Simulation summary

crystal & symmetry & case & theory & remark & result \\
\hline
ScAlN2 & P3m1 & -2.25% uniaxial strain along [11-20] & DFT (r2SCAN) & - & energy difference ΔE with respect to the unstrained lattice 3.994 meV per atom; σ (uniaxial, tension positive) -4.647 GPa \\
Au$_2$ZnIn$_2$Se$_4$S & Cm & - & DFT (PBEsol) & without LO-TO splitting & highest Γ-point phonon frequency 310 1/cm \\
Au$_2$AgZn & P4/mmm & at 3 GPa & DFT (r2SCAN) & - & average DOS within approximately ±0.2 eV of the Fermi level 0.255 states/eV per atom; mean magnitude of the group velocity on the Fermi surface 11.13 10⁵ m/s \\
Rb$_2$PdOSe & Imm2 & - & DFT (PBEsol) & doubtful: differences from other cells or methods may come from unequal k-meshes, smearings or other settings & mean high-frequency relative permittivity 5.537 \\
TaRh2B4 & Immm & -0.75% uniaxial strain along [001] & r2SCAN+D3(BJ)+SOC & - & average DOS within approximately ±0.2 eV of the Fermi level 0.207 states/eV per atom; energy difference ΔE with respect to the unstrained lattice 0.828 meV per atom; σ (uniaxial, tension positive) -3.703 GPa \\
HfW$_2$N & Cmmm & - & r2SCAN-L & - & theoretical bandgap energy 0.00 eV \\
Li$_2$V$_2$Se$_5$S & P1 & - & DFT (PBEsol) & doubtful: it relaxed to a cell whose proportions differ from the given one's by over 8% & mean high-frequency relative permittivity 9.094; polarization-averaged long-wavelength refractive index 3.016 \\
BaMgO$_2$ & P3$_1$21 & - & DFT (PBEsol) & - & relative energy E$_{rel}$ (reference: P4/nmm structure) 24.50 meV per atom \\
SnHgSeTe & P6$_3$mc & - & rVV10 & doubtful: the gap is so narrow that the bands may be inverted & average electron effective mass 0.30 m_0 \\
ZrZnCu$_4$ & F$\bar{4}$3m & on the lattice of ZrAuCu4 & OFR2 & - & average DOS within approximately ±0.2 eV of the Fermi level 0.266 states/eV per atom \\
Pb$_2$CdSnSe$_4$ & R$\bar{3}$m & - & TPSSh & - & theoretical E$_g$^dir 0.585 eV \\
AlNbO$_4$ & F$\bar{4}$3m & - & hybrid DFT (HSE06) & - & bulk modulus K 103 GPa \\
Cd3SSeTe & Imm2 & - & MVS & - & theoretical E$_g$^dir 1.751 eV \\
CdLaPt$_2$Al$_2$ & P$\bar{3}$m1 & - & DFT (r2SCAN) & without LO-TO splitting & highest Γ-point phonon frequency 304 1/cm \\
Mo5WCo2 & P-4m2 & - & SevenNet-0 (machine-learned potential) & - & transverse sound velocity v$_t$ of the polycrystalline aggregate 2.554 km/s; θ$_D$ from elastic constants 349.8 K \\
Au$_3$SnSb$_2$ & I4/mmm & - & DFT (PBEsol) & - & volume 22.6 Å^3/atom \\
LaAuZn$_2$ & R3m & - & MACE-MPA-0 (machine-learned potential) & - & elastic stiffness constant C$_{44}$ 23.82 GPa; VRH Poisson's ratio 0.340; polycrystalline P-wave velocity 3.115 km/s; transverse sound velocity v$_t$ of the polycrystalline aggregate 1.534 km/s; θ$_D$ from elastic constants 182.6 K \\
MgZn$_4$S$_4$Se & R3m & - & SOGGA & - & direction-averaged hole mass m$_h$ (harmonic mean) 0.401 m_0 \\
FeCd$_2$Ag & P4/mmm & - & MACE-MPA-0 (machine-learned potential) & - & Voigt–Reuss–Hill shear modulus 27.66 GPa; Young's modulus (Voigt–Reuss–Hill average) 74.55 GPa; elastic stiffness constant C$_{11}$ 128.3 GPa; elastic stiffness constant C$_{12}$ 45.64 GPa; elastic stiffness constant C$_{13}$ 70.62 GPa; elastic stiffness constant C$_{33}$ 104.0 GPa \\
Y$_2$RuSi & P4/mmm & - & DFT (PBEsol) & - & elastic stiffness constant C$_{13}$ 77.01 GPa; elastic stiffness constant C$_{33}$ 123.2 GPa; elastic stiffness constant C$_{44}$ 49.52 GPa; directionally averaged bare plasma frequency 4.830 eV; basal-plane Drude plasma energy ħω_p 4.417 eV; Drude plasma energy ħω_p along the c axis 5.564 eV \\
Sc$_2$Ir & I4/mmm & - & optPBE-vdW & - & volume 20.3 Å^3/atom \\
In2GaAlN4 & P-42m & -2% biaxial strain in the (001) plane & PET-OMat-S (machine-learned potential) & - & energy difference ΔE with respect to the unstrained lattice 7.044 meV per atom; half-trace of the in-plane stress tensor (compression negative) -4.265 GPa \\
cubic CaZrF$_6$ & Fm$\bar{3}$m & +0.8% biaxial strain in the (001) plane & AM05 & - & energy difference ΔE with respect to the unstrained lattice 1.346 meV per atom; half-trace of the in-plane stress tensor (compression negative) 1.353 GPa \\
EuScZn$_4$ & Pmmm & - & DFT (PBEsol) & - & volume 18.3 Å^3/atom \\